First-principles data

crystal, system, theory, remark, result
[In(C₆H₄O₂)(H₂O)₄]⁺(aq), "octahedral, singlet, ligand bound by 2 phenolic O; ligand, in any protonation state: catecholate", B3LYP-D4/C-PCM with no outer waters, -, highest harmonic vibrational frequency 3804 1/cm
"H2S adsorbed on hydroxylated β-Ga2O3(010), with 5.8 terminal OH and 5.8 bridging OH per nm²", "coverage 0.73 per nm², intact", HSE06-D3//r2SCAN+rVV10, not checked against measurements, E_ads (negative for stable adsorption) -0.59 eV